Relaxed structures from a DFT study of interstitial He at the C core of the 90° Shockley partial in SiC (F-43m)

They can include metastable forms and reference structures, such as a clean host or a free molecule. Learned potentials proposed many of the starting structures, and made any amorphous part.

The defect in the dipole's cell (C288HeSi288), relaxed in r2SCAN:
577
Lattice="15.0888 -15.1411 0.0158 16.9147 15.1411 -0.0209 0 0 12.3218" pbc="T T T"
Si 17.46 -12.285 0.012
C 12.056 -10.41 0.011
Si 13.838 -9.776 0.01
C 8.443 -7.879 0.017
C 13.824 -7.881 0.007
Si 15.608 -7.254 0.006
C 15.643 -5.363 0.006
C 20.926 -5.382 0.005
Si 22.699 -4.786 0.021
Si 6.601 -4.694 0.011
Si 17.43 -4.735 0.004
C 22.75 -2.9 0.023
C 27.848 -2.917 0.01
C 6.525 -2.803 0.006
C 12.193 -2.823 0
C 17.532 -2.846 0.003
Si 2.876 -2.195 0.011
Si 14.031 -2.197 0.003
C 2.619 -0.308 0.033
C 14.292 -0.314 0.003
Si 0.816 0.322 0.006
Si 6.052 0.361 0.017
C 16.277 2.211 -0.002
C 27.273 2.168 0.013
Si 18.079 2.843 -0.005
Si 29.048 2.836 -0.003
Si 12.824 2.899 -0.001
C 18.153 4.734 0
C 23.549 4.683 0.029
C 12.867 4.764 0.005
Si 25.352 5.333 0.005
Si 14.63 5.378 0.002
Si 19.95 5.355 0.005
C 9.34 7.242 -0.004
C 14.636 7.256 0.004
C 19.967 7.253 0.002
Si 11.104 7.852 0.018
Si 16.401 7.888 -0.001
Si 21.756 7.888 0.007
C 11.081 9.716 0.045
C 16.363 9.775 -0.005
C 21.731 9.79 -0.004
Si 12.828 10.355 0.005
Si 18.128 10.409 -0.008
C 18.032 12.298 -0.015
Si 14.474 12.91 -0.016
Si 10.914 0.501 0.138
Si 23.544 2.757 0.067
Si 24.522 -2.321 0.168
C 25.061 -0.498 0.613
Si 8.814 0.505 1.166
C 26.595 -0.49 1.322
C 9.409 -2.731 1.448
C 13.056 -12.933 1.548
C 14.74 -10.405 1.549
C 20.032 -10.367 1.53
Si 16.507 -9.771 1.547
C 11.13 -7.884 1.547
C 16.492 -7.884 1.545
C 21.776 -7.882 1.537
Si 12.93 -7.252 1.548
Si 18.262 -7.251 1.544
Si 23.547 -7.293 1.549
C 12.965 -5.351 1.548
C 18.291 -5.369 1.543
C 7.55 -5.296 1.547
Si 20.066 -4.754 1.545
Si 9.367 -4.66 1.508
Si 14.771 -4.729 1.546
C 20.147 -2.869 1.54
C 14.876 -2.836 1.548
Si 11.337 -2.151 1.527
Si 16.692 -2.204 1.541
C 22.171 -0.381 1.49
C 16.933 -0.318 1.528
Si 18.757 0.311 1.5
Si 30.181 0.314 1.514
C 3.263 2.229 1.533
C 13.647 2.22 1.54
C 18.96 2.2 1.529
C 8.449 2.319 1.466
Si 15.425 2.85 1.54
Si 20.794 2.805 1.535
Si 4.984 2.904 1.516
Si 10.2 2.947 1.524
C 15.496 4.737 1.541
C 20.846 4.71 1.544
C 26.244 4.671 1.541
C 10.22 4.795 1.538
Si 6.698 5.402 1.507
Si 11.99 5.381 1.544
Si 17.275 5.368 1.54
C 17.291 7.259 1.54
C 22.667 7.253 1.549
Si 13.748 7.872 1.546
Si 19.071 7.891 1.54
C 13.715 9.749 1.547
C 19.041 9.787 1.535
Si 15.464 10.395 1.535
Si 20.821 10.431 1.535
C 15.373 12.281 1.524
Si 17.112 12.931 1.524
C 16.893 14.822 1.52
Si 14.817 -12.294 1.551
Si 11.132 -9.801 1.553
Si 7.545 -7.229 1.559
C 23.542 -5.445 1.558
Si 25.292 -4.837 1.623
C 3.826 -2.813 1.555
Si 21.923 -2.272 1.554
Si 26.966 -2.327 1.556
Si 5.611 -2.144 1.568
C 5.339 -0.257 1.613
C 11.756 -0.299 1.589
Si 3.484 0.343 1.564
Si 13.499 0.329 1.559
Si 26.271 2.733 1.555
Si 22.654 5.33 1.568
C 11.989 7.244 1.555
C 25.263 -2.994 1.713
C 24.385 2.11 1.658
Si 23.92 0.234 1.872
C 9.092 -0.277 2.893
Si 8.601 -2.103 3.021
C 29.282 -0.335 3.011
Si 21.34 0.269 3.02
Si 27.402 0.267 2.961
Si 7.579 2.947 3.014
C 7.58 4.801 3.042
C 15.718 -12.926 3.089
Si 17.467 -12.286 3.092
C 12.052 -10.42 3.089
C 17.396 -10.402 3.087
Si 13.835 -9.781 3.088
Si 19.151 -9.76 3.081
C 8.442 -7.881 3.097
C 13.824 -7.886 3.086
C 19.132 -7.888 3.082
Si 15.608 -7.256 3.085
Si 20.896 -7.274 3.08
Si 10.236 -7.229 3.084
C 15.645 -5.366 3.084
C 20.903 -5.417 3.084
C 10.256 -5.301 3.071
Si 22.669 -4.846 3.091
Si 12.08 -4.703 3.087
Si 17.431 -4.735 3.083
Si 6.652 -4.637 3.094
C 22.675 -3.019 3.089
C 27.85 -2.904 3.099
C 12.163 -2.805 3.096
C 17.533 -2.848 3.08
C 6.646 -2.669 3.092
Si 2.869 -2.198 3.088
Si 14.022 -2.19 3.091
Si 19.323 -2.224 3.077
C 2.628 -0.307 3.087
C 14.295 -0.307 3.112
C 19.545 -0.335 3.057
Si 0.828 0.324 3.07
Si 10.864 0.347 3.091
Si 16.102 0.324 3.086
C 11.015 2.237 3.059
C 16.285 2.212 3.078
C 21.658 2.157 3.098
C 27.245 2.166 3.066
C 5.824 2.351 3.068
Si 18.086 2.841 3.074
Si 29.035 2.821 3.061
Si 12.79 2.854 3.075
C 12.847 4.734 3.082
C 18.159 4.736 3.078
C 23.546 4.683 3.13
Si 25.352 5.331 3.087
Si 9.343 5.399 3.073
Si 14.619 5.362 3.081
Si 19.956 5.358 3.083
C 14.63 7.243 3.083
C 9.339 7.252 3.081
C 19.977 7.265 3.08
Si 11.108 7.846 3.1
Si 16.397 7.882 3.08
Si 21.771 7.906 3.085
C 11.091 9.699 3.127
C 16.361 9.77 3.075
C 21.763 9.829 3.075
Si 12.828 10.357 3.092
Si 18.125 10.406 3.073
C 18.028 12.295 3.064
Si 14.467 12.917 3.055
Si 6.016 0.501 3.215
Si 23.533 2.759 3.187
Si 24.356 -2.347 3.266
C 23.843 -0.513 3.736
Si 8.107 0.51 4.25
C 22.302 -0.502 4.406
C 26.734 -0.38 4.54
C 8.439 2.32 4.549
C 13.042 -12.937 4.622
Si 14.811 -12.299 4.627
C 14.736 -10.409 4.629
C 20.03 -10.364 4.63
Si 11.15 -9.779 4.629
Si 16.505 -9.774 4.627
C 11.14 -7.871 4.623
C 16.488 -7.887 4.626
C 21.778 -7.881 4.621
Si 18.259 -7.255 4.622
Si 23.547 -7.284 4.637
Si 7.543 -7.231 4.637
Si 12.935 -7.247 4.625
C 12.971 -5.351 4.622
C 18.286 -5.376 4.624
C 23.544 -5.429 4.644
C 7.549 -5.3 4.633
Si 20.059 -4.768 4.622
Si 9.364 -4.662 4.623
Si 14.774 -4.729 4.624
C 20.133 -2.894 4.62
C 3.808 -2.832 4.623
C 14.883 -2.841 4.624
C 9.402 -2.734 4.619
Si 21.904 -2.329 4.611
Si 26.959 -2.272 4.626
Si 16.695 -2.204 4.62
Si 5.576 -2.145 4.628
C 16.937 -0.319 4.621
Si 3.421 0.335 4.646
Si 13.435 0.34 4.647
Si 18.74 0.315 4.603
Si 30.162 0.31 4.567
C 3.256 2.229 4.622
C 13.636 2.222 4.62
C 18.948 2.205 4.617
Si 15.422 2.847 4.617
Si 20.775 2.819 4.622
Si 26.341 2.81 4.637
Si 4.98 2.909 4.62
Si 10.194 2.901 4.598
C 15.493 4.735 4.621
C 20.84 4.72 4.628
C 26.28 4.714 4.622
C 10.216 4.766 4.608
Si 22.647 5.341 4.65
Si 6.699 5.4 4.593
Si 11.984 5.369 4.625
Si 17.274 5.365 4.619
C 11.988 7.233 4.635
C 17.289 7.256 4.619
C 22.664 7.26 4.631
Si 13.748 7.865 4.625
Si 19.07 7.886 4.62
C 13.718 9.738 4.624
C 19.037 9.78 4.613
Si 15.463 10.395 4.614
Si 20.815 10.421 4.614
C 15.372 12.285 4.6
Si 17.113 12.931 4.601
C 16.895 14.824 4.582
Si 25.301 -4.827 4.681
C 25.278 -2.975 4.737
Si 11.294 -2.153 4.651
C 5.165 -0.283 4.682
C 11.574 -0.269 4.694
C 24.559 2.143 4.743
Si 24.99 0.259 4.959
C 7.826 -0.284 5.961
Si 21.509 0.258 6.049
Si 8.319 -2.137 6.093
C 19.63 -0.339 6.103
C 29.373 -0.338 6.121
Si 27.583 0.27 6.06
C 21.69 2.157 6.139
C 5.875 2.255 6.144
Si 7.588 2.933 6.102
C 7.579 4.788 6.127
Si 9.344 5.385 6.147
C 18.032 12.298 6.145
Si 14.475 12.908 6.139
C 15.711 -12.926 6.17
Si 17.46 -12.285 6.172
C 12.056 -10.412 6.171
C 17.396 -10.398 6.168
Si 13.838 -9.776 6.17
Si 19.148 -9.744 6.162
C 8.443 -7.88 6.178
C 13.823 -7.882 6.167
C 19.136 -7.87 6.163
Si 15.608 -7.254 6.167
Si 20.906 -7.256 6.161
Si 10.241 -7.239 6.164
C 15.643 -5.363 6.166
C 20.925 -5.383 6.166
C 10.271 -5.327 6.151
Si 22.698 -4.788 6.182
Si 6.601 -4.694 6.172
Si 12.089 -4.714 6.162
Si 17.43 -4.735 6.163
C 22.749 -2.902 6.184
C 27.851 -2.925 6.155
C 6.525 -2.803 6.167
C 12.193 -2.823 6.161
C 17.534 -2.845 6.161
Si 2.876 -2.196 6.172
Si 14.032 -2.197 6.163
Si 19.331 -2.222 6.151
C 2.619 -0.308 6.192
C 14.292 -0.314 6.164
Si 0.815 0.322 6.164
Si 16.091 0.323 6.152
Si 6.052 0.361 6.178
C 16.277 2.212 6.159
C 27.273 2.162 6.162
C 11.071 2.346 6.153
Si 18.079 2.843 6.156
Si 23.545 2.757 6.227
Si 29.047 2.833 6.153
Si 12.824 2.898 6.16
C 18.153 4.734 6.162
C 23.549 4.683 6.19
C 12.867 4.764 6.166
Si 25.352 5.332 6.166
Si 14.629 5.378 6.163
Si 19.95 5.355 6.166
C 9.34 7.24 6.157
C 14.636 7.255 6.166
C 19.967 7.253 6.163
Si 11.105 7.848 6.177
Si 16.4 7.888 6.16
Si 21.756 7.888 6.168
C 11.083 9.708 6.202
C 16.363 9.775 6.156
C 21.731 9.79 6.157
Si 12.828 10.348 6.161
Si 18.128 10.409 6.153
Si 24.523 -2.328 6.331
Si 10.914 0.501 6.299
C 25.07 -0.498 6.777
Si 8.814 0.505 7.327
C 26.637 -0.487 7.444
C 9.409 -2.732 7.609
C 8.449 2.318 7.627
C 13.056 -12.932 7.707
Si 14.818 -12.294 7.711
C 14.74 -10.405 7.709
C 20.031 -10.369 7.691
Si 11.133 -9.801 7.713
Si 16.507 -9.771 7.708
C 11.13 -7.885 7.708
C 16.491 -7.885 7.706
C 21.774 -7.886 7.698
Si 12.93 -7.252 7.709
Si 18.26 -7.252 7.704
Si 23.544 -7.298 7.71
Si 7.545 -7.23 7.72
C 23.537 -5.452 7.719
C 12.965 -5.351 7.708
C 18.289 -5.371 7.704
C 7.55 -5.296 7.708
Si 20.062 -4.757 7.706
Si 9.367 -4.66 7.669
Si 14.771 -4.729 7.707
C 20.14 -2.872 7.699
C 3.825 -2.813 7.716
C 14.876 -2.836 7.708
Si 21.912 -2.277 7.711
Si 26.971 -2.343 7.692
Si 11.337 -2.151 7.687
Si 16.693 -2.204 7.7
Si 5.611 -2.144 7.729
C 22.164 -0.386 7.652
C 11.756 -0.299 7.75
C 16.933 -0.318 7.687
Si 3.483 0.343 7.724
Si 13.499 0.329 7.72
Si 18.757 0.31 7.659
Si 30.184 0.315 7.668
C 3.261 2.228 7.694
C 13.647 2.22 7.702
C 18.96 2.199 7.689
Si 26.274 2.726 7.712
Si 20.795 2.804 7.695
Si 4.983 2.903 7.677
Si 10.2 2.946 7.685
Si 15.425 2.85 7.701
C 15.495 4.737 7.703
C 20.846 4.709 7.704
C 26.245 4.667 7.7
C 10.22 4.795 7.699
Si 22.654 5.329 7.729
Si 6.697 5.399 7.668
Si 11.989 5.38 7.705
Si 17.275 5.368 7.702
C 11.989 7.243 7.716
C 17.29 7.26 7.701
C 22.667 7.253 7.71
Si 13.747 7.873 7.707
Si 19.071 7.891 7.701
C 13.713 9.751 7.708
C 19.041 9.787 7.696
Si 15.462 10.396 7.696
Si 20.821 10.431 7.696
C 15.371 12.282 7.683
Si 17.111 12.931 7.684
C 16.894 14.822 7.678
Si 25.288 -4.846 7.777
C 5.338 -0.257 7.774
C 24.383 2.107 7.82
C 25.251 -3.014 7.869
Si 23.906 0.232 8.034
He 25.673 -1.148 9.139
C 9.092 -0.277 9.054
Si 27.455 0.289 9.133
C 17.395 -10.403 9.248
Si 13.837 -9.779 9.249
Si 19.149 -9.763 9.242
C 13.824 -7.885 9.247
C 19.129 -7.892 9.243
Si 15.608 -7.256 9.246
Si 20.891 -7.28 9.241
Si 10.236 -7.23 9.245
C 15.644 -5.366 9.245
C 20.894 -5.426 9.246
C 10.256 -5.301 9.232
Si 12.08 -4.703 9.248
Si 17.429 -4.736 9.244
C 17.53 -2.849 9.241
Si 2.868 -2.198 9.249
Si 19.318 -2.225 9.238
Si 8.601 -2.103 9.182
C 2.626 -0.307 9.248
C 19.539 -0.337 9.217
C 29.303 -0.33 9.176
Si 0.826 0.323 9.232
Si 16.102 0.323 9.247
Si 21.331 0.268 9.183
C 11.015 2.237 9.22
C 16.285 2.212 9.239
C 27.255 2.177 9.227
C 5.823 2.351 9.229
Si 18.086 2.841 9.234
Si 29.041 2.829 9.222
Si 7.579 2.947 9.175
Si 12.79 2.855 9.237
C 12.847 4.735 9.244
C 18.159 4.735 9.239
C 7.58 4.801 9.203
Si 25.353 5.328 9.248
Si 9.343 5.399 9.234
Si 14.618 5.363 9.242
Si 19.957 5.358 9.244
C 14.629 7.245 9.245
C 9.338 7.251 9.242
C 19.977 7.264 9.241
Si 16.396 7.883 9.241
Si 21.771 7.905 9.246
C 16.36 9.771 9.237
C 21.762 9.829 9.236
Si 18.124 10.407 9.234
C 18.026 12.296 9.225
Si 14.467 12.92 9.216
C 15.716 -12.926 9.25
Si 17.466 -12.287 9.253
C 12.055 -10.416 9.25
C 8.442 -7.883 9.257
Si 22.658 -4.86 9.252
Si 6.652 -4.637 9.254
C 22.636 -3.039 9.254
C 27.844 -2.894 9.26
C 12.163 -2.805 9.257
C 6.646 -2.669 9.253
Si 14.022 -2.191 9.251
C 14.295 -0.308 9.272
Si 10.864 0.347 9.252
C 21.657 2.156 9.258
Si 23.533 2.757 9.349
C 23.546 4.682 9.291
Si 11.107 7.847 9.262
C 11.09 9.699 9.286
Si 12.824 10.362 9.253
Si 24.302 -2.387 9.431
Si 6.015 0.501 9.376
C 23.792 -0.529 9.931
Si 8.107 0.51 10.411
C 22.281 -0.5 10.577
C 26.765 -0.353 10.731
Si 30.166 0.314 10.738
C 8.439 2.32 10.71
C 16.897 14.825 10.748
C 13.042 -12.934 10.786
Si 14.812 -12.298 10.79
C 14.736 -10.408 10.79
C 20.03 -10.364 10.791
Si 11.151 -9.778 10.791
Si 16.505 -9.774 10.788
C 11.14 -7.871 10.784
C 16.488 -7.888 10.787
C 21.778 -7.881 10.781
Si 18.257 -7.257 10.784
Si 23.547 -7.284 10.798
Si 7.544 -7.231 10.798
Si 12.935 -7.247 10.786
C 12.971 -5.351 10.783
C 18.283 -5.378 10.785
C 23.544 -5.429 10.804
C 7.549 -5.3 10.794
Si 20.055 -4.771 10.784
Si 25.302 -4.824 10.842
Si 9.364 -4.662 10.784
Si 14.774 -4.729 10.785
C 20.121 -2.897 10.785
C 3.808 -2.832 10.784
C 14.883 -2.841 10.785
C 9.402 -2.734 10.78
Si 21.886 -2.33 10.779
Si 26.969 -2.266 10.805
Si 11.294 -2.153 10.812
Si 16.695 -2.205 10.783
Si 5.576 -2.145 10.789
C 5.165 -0.283 10.843
C 16.936 -0.319 10.782
Si 3.421 0.335 10.808
Si 13.435 0.34 10.808
Si 18.738 0.314 10.765
C 3.255 2.228 10.783
C 13.636 2.222 10.781
C 18.948 2.204 10.778
Si 15.422 2.847 10.778
Si 20.775 2.819 10.783
Si 26.343 2.809 10.802
Si 4.979 2.909 10.781
Si 10.195 2.901 10.759
C 15.493 4.735 10.782
C 20.84 4.72 10.788
C 26.28 4.713 10.784
C 10.216 4.767 10.769
Si 22.647 5.341 10.811
Si 6.699 5.399 10.754
Si 11.984 5.37 10.786
Si 17.275 5.365 10.78
C 11.987 7.236 10.798
C 17.289 7.256 10.78
C 22.664 7.259 10.791
Si 13.747 7.868 10.786
Si 19.07 7.886 10.781
C 13.715 9.744 10.786
C 19.037 9.78 10.774
Si 15.462 10.398 10.775
Si 20.815 10.422 10.775
C 15.37 12.288 10.762
Si 17.112 12.932 10.763
C 25.278 -2.968 10.893
C 11.574 -0.269 10.855
C 24.559 2.141 10.904
Si 24.985 0.258 11.127
C 7.826 -0.284 12.121
Si 21.502 0.259 12.213
C 15.711 -12.926 12.332
C 17.396 -10.397 12.329
Si 19.149 -9.743 12.324
C 19.137 -7.87 12.324
Si 20.906 -7.255 12.322
Si 10.241 -7.239 12.326
C 10.271 -5.327 12.312
Si 12.089 -4.714 12.323
Si 19.329 -2.222 12.317
Si 8.319 -2.137 12.254
C 19.627 -0.339 12.267
C 29.371 -0.336 12.292
Si 16.091 0.323 12.314
Si 27.579 0.277 12.258
C 21.688 2.158 12.301
C 5.875 2.256 12.305
C 11.072 2.346 12.314
Si 7.589 2.934 12.263
C 7.579 4.789 12.289
Si 9.345 5.387 12.308
